Calculated properties

Compound	Space group	Case	Method	Result
wurtzite GaN	P6<sub>3</sub>mc, hexagonal	H interstitial defect, trigonal C_3v center, charge q = +1	HSE06 at r²SCAN's lattice	d(H–N) at the defect 1.006 Å
wurtzite AlN	P63mc	interstitial H, charge +1, C3v symmetry	PBEsol at r²SCAN's lattice	d(H–N) at the defect 1.024 Å; H···N distance from the defect H atom to the nearest acceptor it points toward 2.547 Å
beta-Si<sub>3</sub>N<sub>4</sub>	-	H interstitial defect, C3-symmetric defect with net charge +1	RPBE at r²SCAN's lattice	d(H–N) at the defect 1.088 Å; H···N distance from the defect H atom to the nearest acceptor it points toward 1.614 Å
HfSiO<sub>4</sub>	I4<sub>1</sub>/amd, tetragonal	N substituting for O next to a H interstitial defect, C1-symmetric defect with net charge 0	RPBE at r²SCAN's lattice	d(H–N) at the defect 1.030 Å; H···O distance from the defect H atom to the nearest acceptor it points toward 2.083 Å